Calculated properties

Crystal, System, Functional, Remark, Result
a-InZnO (In:Zn = 1:3), "In atom (bonded to 5 O; to 6 O without the defect; 2.70 Å from the defect) at an O vacancy holding one H (charge -1; as H on metal; the missing O was bonded to 3 In and 1 Zn; nearest metals In at 1.6 Å, In at 2.0 Å, Zn at 2.3 Å, In at 2.7 Å and In at 3.6 Å)", HSE06 on r²SCAN geometries, "such values missed their lab check, which had only other elements; a learned potential made the glass; it may ionize in a larger cell; metals trap two of the electrons, and in HSE06 such forms are almost never as stable as charge +1", nuclear quadrupole interaction constant C_Q(¹¹⁵In) -260 MHz
"an SnS-type monolayer of PbSnS2 (Sn and S above, Pb and S below)", uniform polarization reversal at fixed lattice, r²SCAN, not checked against measurements, switching energy barrier 42.17 meV per 4-atom cell
amorphous oxide with a metal composition of In:Ga:Zn = 1:3:2, "O atom (of a hydroxyl; neighbours Ga at 1.98 Å (which has 3 O), Ga at 2.14 Å (5 O), In at 2.26 Å (5 O); H at 0.973 Å; 0.97 Å from the defect) at interstitial H (charge -1; as a hydroxyl; nearest metals Ga at 2.4 Å, Ga at 2.7 Å, Ga at 2.7 Å, Zn at 2.7 Å and Zn at 2.7 Å)", r²SCAN ΔSCF, "a learned potential made the glass; metals trap two of the electrons, and in HSE06 such forms are almost never as stable as charge +1; includes a lasting rearrangement of the glass; without the cell's charged background, about 0.2 eV higher per unit of positive charge", O 1s core-level binding energy shift relative to the O average in the defect-free film 1.54 eV
LaF3(0001), "reaction La* + 3 F* + PEt3(g) → La vacancy + LaF3(PEt3)(g) at a top La atom (originally bonded to 9 F), 1.33 nm² cell", ωB97M-V//r²SCAN+rVV10, not checked against measurements, overall reaction energy per removed atom 5.53 eV